Simulation summary

[PBEsol] Si: silicon with 5 H added, structure 99509b: E_rel (start = 0) = -1.11 eV